Calculated properties

Crystal  Symmetry  Method  ⟨dNN⟩ (K site, 14-fold coordination) [Å]
K₂Pb₂Se₄Sr  C2/m  DFT (r2SCAN)  3.898